Calculations on a surface Mg atom (bonded to 5 O, and to Cl of the adsorbate; level with the adsorbate-free surface's top heavy atom; one of 2 alike) beside intact adsorbed AlCl3 on pristine MgO (100) facet (adsorption density 0.71 nm⁻²) with r2SCAN ΔSCF on r2SCAN+rVV10 geometries (remark: its lab check passed, but had no case like this; its calibration, in a metal, may not carry over) yield a Mg 2p3/2 binding energy (referenced to the vacuum level of the adsorbate-free surface, calibrated to one measured line) of 53.92 eV.

With HSE06 ΔSCF on r2SCAN+rVV10 geometries, we obtain for a Mg atom (in HMgO; bonded to O, and to 3 O of the surface) of the adsorbed product of the step O-Mg(C5H5)* + H2O → O-Mg(OH)* + CpH (earlier: MgCp2 binds at O-H and loses Cp as CpH) on α-cristobalite SiO2(101) surface with 4.9 single silanol groups per nm² (adsorption density 0.61 nm⁻²) (remark: its lab check passed, but had no case like this; its calibration, in a metal, may not carry over; the product may have lower forms) a Mg 2p3/2 binding energy (referenced to the vacuum level of the adsorbate-free surface, calibrated to one measured line) of 56.84 eV.